Calculated properties

## OH-terminated amorphous SiO<sub>2</sub> (4.1 OH nm⁻²), band of the bend of OH bonded to Si (mixed with the motion of the slab's own bonds; Si-O stretch of OH bonded to Si; the 3rd highest in wavenumber of 4 such; one mode per cell) at the reacting site before the step O-H* + Hf(NEtMe)4 → O-Hf(NEtMe)3* + HNEtMe, cell covering 1.5 square nanometres
rev-vdW-DF2 results
remark: not checked against measurements; one small patch, and a learned potential made the glass; less sure, as it couples to atoms that were held
infrared intensity per cell for polarization perpendicular to the surface: 62 km/mol

## otherwise H-terminated Si(001)-2×1, band of the twist of SiH2 bonded to C and Ge (mixed with the rock of CH3 bonded to Si; one mode per cell) at the reacting site after the step SiH3CH3(g) → SiH2CH3* + H* (at the two atoms of one dimer (bare Ge and bare Ge)), cell covering 2.4 square nanometres
r2SCAN+rVV10 results
remark: not checked against measurements; this method's intensities are noisy on Si and Ge, and weak ones by twofold or more; the product may have lower forms
infrared intensity per cell for polarization perpendicular to the surface: 0.0 km/mol